compound	system	functional	remark	oxygen-17 quadrupolar coupling C_Q [MHz]	asymmetry parameter η of the electric field gradient tensor
amorphous InGaZnO4 quenched at 270 K/ps	O atom (bonded to 1 In, 1 Ga and 2 Zn at 1.94 to 2.28 Å), non-defective cell, melt-quench realization 7	r2SCAN	such values missed their lab check; a learned potential made the glass	2.43	0.54